| formula | space group | system | functional | work function φ [eV] | measured |
|---|---|---|---|---|---|
| Fe2Co | #164 | (11-20) facet, d_slab = 7.9 Å | r2SCAN | 4.9 | - |
| HfZrNb2Sn2 | #107 | (100) facet, d_slab = 8.0 Å | r²SCAN+SOC | 4.3 | - |
| Ta4Au | #69 | (010) facet, d_slab = 9.0 Å | r2SCAN | 4.8 | - |
| Al2BiSbO8 | #65 | (100) facet, d_slab = 9.6 Å | LDA | 7.2 | - |
| Ta5Sn | #65 | (010) facet, d_slab = 20.5 Å | PBEsol | 5.1 | - |
| bcc Ta | - | (001) facet, d_slab = 14.8 Å | HSE06 | 3.7 | work function 4.15 eV (single crystal, (001) face) |
| orthorhombic PtSi | Pnma | (110) surface, 9.1 Å film | r2SCAN | 4.9 | PtSi (Pnma): work function 4.97 eV |
| CsF2 | - | (001) film, around 11 angstroms thick, outermost fluorine swapped out for chlorine | PBEsol | 6.3 | - |
| LaPd2Au | Pmma | (001) surface, 20.5 Å film | HSE06 | 3.8 | - |
| Ti3SiC | - | (001) film, about 12 Å thick (on the ordered crystal's own axes) | optB88-vdW | 4.0 | - |
| PdNiZnIn | #216 | (110) facet, d_slab = 8.7 Å | PBEsol | 4.7 | - |
| TaNbC | #156 | (11-20) facet, d_slab = 4.7 Å | r2SCAN | 3.5 | - |